First-principles data

Task: estimate the HSE result for RbCo$_{2}$CrCl$_{8}$ (R-3).
Answer: computed direct band gap 3.01 eV